Computed values

formula, symmetry, system, observed, functional, result
rutile VO₂, "P4₂/mnm, no. 136", -, formation enthalpy -713 kJ/mol (tetragonal), DFT-PBEsol, ΔEf -2.46 eV atom⁻¹
Co2 Ir1 Ta1, "P4/mmm, no. 123", "[110], [001] shear strain component = +1.12%", -, DFT (LDA), theoretical electronic band gap 0.00 eV